DFT results

(10-11)-oriented In4Ni2Mg surface [R-3m, #166], 3.7 Å thick | DFT-PBEsol | vacuum work function: 4.0 eV
Mg3Ge2 [P43212], (100) surface, 8.0 Å film | DFT-PBEsol | vacuum work function: 3.8 eV
ZnLiKO2 [C2/m, #12], cadmium-on-zinc substitution (CdZn), 1 in every 6 substituted | hybrid DFT (HSE06) | calculated largest energy gap near the Fermi level: 3.687 eV | calculated highest occupied to lowest unoccupied eigenvalue gap: 3.687 eV
(10-10)-oriented MgS surface [P63mc, #186], 10.4 Å thick | DFT (r2SCAN) | valence band maximum below the vacuum level: 4.5 eV